GAM gives AgCu₅Zn₄ (space group P4/mmm, tetragonal) (remark: doubtful: it includes the strain energy of another functional's geometry) a heat of formation of -0.03 eV atom⁻¹. r²SCAN+D3(BJ) predicts that an isolated sheet of VSn₃S₃Se₅ (space group Pm, monoclinic) (1 layer) (remark: doubtful: it includes the strain energy of another functional's geometry) has a heat of formation of -0.45 eV atom⁻¹. DFT (PBEsol) predicts that Ni substituting for Au (6-fold site) in Au7ZnIn2Sb2 (space group Fmmm) (1 in 14) (remark: doubtful: it relaxed to a cell whose proportions differ from the given one's by over 8%) has a substitutional energy of 0.23 eV. DFT (PBEsol) gives Ge on the Se site in rock-salt cadmium selenide (1 in 16) (remark: doubtful: the average over energy may be far from the value at the Fermi level itself, and can even change the other way) a near-Fermi-level density of states (DOS, window half-width ≈ 0.4 eV) of 0.299 states/eV per atom. TM predicts that a neutral Sb vacancy in BaFe₄Sb₁₂ (space group Im3̄, cubic) (34-atom cell) has a near-Fermi-level density of states (DOS, window half-width ≈ 0.4 eV) of 0.620 states/eV per atom, a spin polarization near the Fermi level of -21.42 %, a cell spin magnetic moment of 4.681 μB and a largest local magnetic moment (spin contribution) of 1.931 μB. r²SCAN+rVV10 gives Al on the Sn site in Sn₂As₂Se₅ (space group P3̄m1, trigonal) (1 in 8) a length of lattice vector a of 3.977 angstrom, a unit cell dimension c of 16.05 angstrom, an average distance from the impurity site to the 6 nearest atoms of 2.633 angstrom and a ΔV_atom/V_atom of -0.569 %. DFT-LDA gives Sb substituting for As (site 5 of 6) in Ga5BAs6 (space group P1) (1 in 24) (remark: doubtful: it includes the strain energy of another functional's geometry) a substitutional energy of -0.05 eV. DFT (PBEsol) gives a (100) slab of EuPdGe₃ (space group I4mm, tetragonal) (4.4 Å film) a near-Fermi-level density of states (DOS, window half-width ≈ 0.2 eV) of 1.138 states/eV per atom, a spin polarization near the Fermi level of 41.96 % and a largest local magnetic moment (spin contribution) of 6.760 μB.